First-principles data

Calculations on Sn$_{3}$Se$_{2}$S [No. 71] with r2SCAN+rVV10 yield an interband imaginary permittivity ε″ at 0.5 eV of 21, an interband imaginary permittivity ε″ at 0.75 eV of 17, an interband imaginary permittivity ε″ at 1 eV of 19, an interband imaginary permittivity ε″ at 1.25 eV of 23, an interband imaginary permittivity ε″ at 1.5 eV of 26 and an interband imaginary permittivity ε″ at 2 eV of 37.
With r2SCAN meta-GGA, we obtain for Na2TiSi4O11·2H2O [P4212] a splitting of the top two valence bands of 0.00 eV.
With r2SCAN+U, we obtain for Mg2MnTaO6 [P1] a stiffness matrix element C$_{11}$ of 325 GPa, a stiffness matrix element C$_{12}$ of 131 GPa, a stiffness matrix element C$_{13}$ of 115 GPa, a stiffness matrix element C$_{22}$ of 277 GPa, a stiffness matrix element C$_{23}$ of 101 GPa and a stiffness matrix element C$_{33}$ of 289 GPa.
Calculations on Ir2CuB [Cmcm] with r2SCAN meta-GGA yield a bulk modulus K of 264 GPa.
Calculations on KNbSe$_{2}$ [No. 194] with r2SCAN shifted to the HSE06 gap yield an ordinary refractive index at 589 nm of 4.29 and a refractive index along the c axis at 589 nm of 2.62.
With r2SCAN+U, we obtain for BSCCO-2223 (Sr$_{2}$Ca$_{2}$Bi$_{2}$Cu$_{3}$O$_{10}$) a density of states at the Fermi level of 0.11 per eV per atom.
Calculations on CaGaAs [No. 62] with r2SCAN meta-GGA yield a shear elastic modulus of 28.9 GPa, a modulus of elasticity in tension of 73.1 GPa, a Poisson's ratio ν of 0.26, a D$_{calc}$ of 4.38 g/cc, a bulk modulus B of 50.8 GPa and an A$_{U}$ of 0.26.
With r2SCAN+rVV10, we obtain for Li$_{3}$GdAt$_{6}$ [No. 5] a formation energy from the elements of -1.21 eV atom⁻¹.
Calculations on Ti$_{5}$Ga$_{3}$ [No. 193] with r2SCAN meta-GGA yield a magnetic polarization J of 0.16 T and a spin polarization at E$_{F}$ of -44 %.
Calculations on BeSiAsP [No. 9] with GW (G0W0@r2SCAN) yield a theoretical E$_{g}$ of 1.98 eV.
Calculations on RbInBr$_{6}$ [No. 1] with r2SCAN+rVV10 yield an electron band mass of 1.10 m0.
With r2SCAN meta-GGA, we obtain for the 193Ir Mössbauer spectrum of Ca$_{3}$Ir$_{4}$Sn$_{4}$ [No. 217] an isomer shift (IS) at the Ir site relative to Ir metal of -0.61 mm/s.
Calculations on Ni$_{2}$ZnAl$_{2}$ [No. 127] with r2SCAN meta-GGA yield a shear elastic modulus of 72.2 GPa, a modulus of elasticity in tension of 186 GPa, a Poisson's ratio ν of 0.29, a D$_{calc}$ of 6.18 g/cc, a bulk modulus B of 146 GPa and an A$_{U}$ of 0.44.
With r2SCAN meta-GGA, we obtain for Zr$_{3}$Mn$_{3}$Ge$_{2}$Si [No. 189] a worst-axis ρ$_{0λ}$ of 55.0 ×10⁻¹⁶ Ω m² and a transport spin polarization P$_{t}$ of 20 %.
With r2SCAN meta-GGA, we obtain for AmCm$_{4}$O$_{10}$ [No. 166] a magnetic moment on the americium atom of 4.40 μB.
Calculations on Sr$_{2}$PtGa$_{4}$Ge$_{3}$ [No. 115] with r2SCAN meta-GGA yield a free-carrier plasma frequency of 3.98 eV, an rms Fermi velocity ⟨v_F²⟩^(1/2) of 6.58 ×10⁵ m/s, a ρ·λ of 23.3 ×10⁻¹⁶ Ω m², an ω$_{p}$,min of 1.50 eV, a maximum Drude plasma frequency of 4.76 eV and a ρλ along the most favorable axis of 16.9 ×10⁻¹⁶ Ω m².